DFT results

| formula | functional | result |
|---|---|---|
| F4̄3m InSb (100)/Fm3̄m GeTe (100) | r²SCAN+rVV10 with HSE06 band edges | valence-band edge of the film above that of the substrate -0.131 eV; conduction-band edge of the film above that of the substrate -0.324 eV |
| Fm-3m Al(111) on P63/mmc MnTe(10-12) | r²SCAN+rVV10 | smallest cross-interface atomic separation 2.83 angstrom; interface dipole Δ -0.158 eV |
| Ho–CdZnTe₂ (110) interface | r2SCAN | interfacial energy -2.23 J m⁻² |
| P4/nmm PrOI (001) on top of C2/m Ga₂O₃ (100) | r²SCAN+rVV10 | W_sep 0.294 J m⁻²; smallest cross-interface atomic separation 3.27 angstrom; interface dipole Δ -0.303 eV |